First-principles data

Within r2SCAN, orthorhombic Nb2CN(110) (Cmc21) (4.1 Å slab) is found to have an E_vac − EF of 2.77 eV. Within LDA, the (110) surface of Sc3Zr (P4/mmm) (6.8 Å film) is found to have an E_vac − EF of 2.60 eV. trigonal Hf6In2N(0001) (P-3m1) (20.4 Å slab) was studied in PBEsol, where its E_vac − EF equals 4.34 eV. A thin (100)-oriented layer of Ti2ZnAl3 (about 8 Å thick, orientation given in the ordered crystal's axes, with indium in place of the outermost aluminum) was studied in TM, where its E_vac − EF equals 4.38 eV. A (100) film of TiRhSi (about 12 Å thick, with Nb for the outermost Ti) was studied in r2SCAN (remark: doubtful), where its E_vac − EF equals 3.47 eV. Within r2SCAN, hexagonal Ti2InN(11-20) (P63/mmc) (4.6 Å slab) is found to have an E_vac − EF of 3.78 eV. A thin (100)-oriented layer of BaZn2Sb2 (thickness ≈ 13 Å, indices referred to the ordered cell) was studied in optB88-vdW, where its E_vac − EF equals 3.88 eV. Within HSE06, rhombohedral W4Mo3(11-20) (R3m) (11.1 Å slab) is found to have an E_vac − EF of 4.71 eV. A thin (110)-oriented layer of Ru4RhAl5 (film thickness ~9 Å, {310}-oriented with respect to the parent cubic axes, Ga in place of the outermost Al) was studied in PBEsol, where its E_vac − EF equals 4.36 eV. A V(Mn) (q = 0) center in a sheet of Mg2MnI6 (36-atom host supercell) was studied in PBEsol, where its E_vac − EF equals 5.86 eV. A thin (101)-oriented layer of Ti5Sb3 (≈7 Å thick, Ti → Zr substitution at the outermost Ti sites) was studied in HSE06, where its E_vac − EF equals 3.68 eV. orthorhombic BaAuGe2(100) (Cmcm) (11.8 Å slab) was studied in LDA, where its E_vac − EF equals 3.15 eV.